DFT results

When Zr5Te in C2/m is calculated with r²SCAN, the PDOS(EF) of zirconium 4d orbitals per eV per atom of Zr is 0.96, the PDOS(EF) of tellurium 5s orbitals per eV per atom of Te is 0.029 and the PDOS(EF) of tellurium 5p orbitals per eV per atom of Te is 0.087.